compound	symmetry	case	observed	functional	calculated electronic band gap [eV]
ordered W₀.₅Mo₀.₅O₃	No. 139	+1.5% (100) biaxial strain, out-of-plane dimension fixed	-	GGA-PBEsol	0.2
TiMg₂GeO₆	No. 146	(0001) plane strained biaxially by +1.5%	-	PBE0	5.6
MgZnSi2O6	C2/c	-	-	HSE06+D3(BJ)	6.0
barium calcium titanium oxide (BaCaTi₂O₆)	No. 225	-	-	optB88-vdW	1.8
ordered In₀.₅Ga₀.₅Se	-	two-dimensional (2D) nanosheet	-	HSEsol	2.5
sodium lithium fluoride (NaLi₂F₃)	No. 10	(010) plane strained biaxially by -1%	-	GGA-PBE	7.7
hexagonal La2O3	P-3m1	-3% biaxial strain in the (0001) plane	unstrained La2O3 (P-3m1): band gap 6.0 eV	HSE06@PBE	5.6
magnesium bromide	No. 166	at the lattice parameters of MgCl₂	unstrained MgBr2 (P-3m1): band gap 8.2 eV	HSE06@PBE	6.0
scandium nickel silicide (ScNi₂Si₂)	No. 139	-	-	MS2	0.0
La2ScAlO6	I4/m	-	-	GGA-PBEsol	3.5
ordered Sn₁.₅Ge₁.₅N₄	No. 6	(100) plane strained biaxially by +2.25%	-	HSE06@PBE	1.6
Zr₂SiGeO₈	No. 47	(010) plane strained biaxially by -0.5%	-	HSE06@PBE	3.4